Computed values

formula, space group, theory, remark, energy of mixing from Zr2Si2SO7 and Sn2Si2SO7 in the Cm structure [meV/atom]
SnZr₃Si₄S₂O₁₄, Pm, PW91, doubtful: it includes the strain energy of another functional's geometry, -12.54